{"compound": "ZnAg2Sc", "space_group": "Fm-3m", "method": "r2SCAN", "volume [Å³/atom]": 17}